According to DD-PBE0 on HSE06 geometries, Al on La's site next to Y on La's site in hexagonal La2O3 in P-3m1 (charge +1, spin 1/2, about C1 symmetry, nucleus: La with 7 O at 2.35 to 2.69 Å, 2.6 Å from the atom with the most spin) (remark: a lower, rearranged state exists; the isotropic part lacks core polarization) has an isotropic HFCC for lanthanum-139 of -27.6 MHz and a lanthanum-139 axial hyperfine parameter b (with A∥ = a + 2b) of 4.86 MHz.